DFT results

formula & space group & case & method & mean atomic volume [Å^3/atom] \\
\hline
BaPbSn2O6 & P4/mmm & -1% uniaxial strain along [100] & PBEsol & 13.8 \\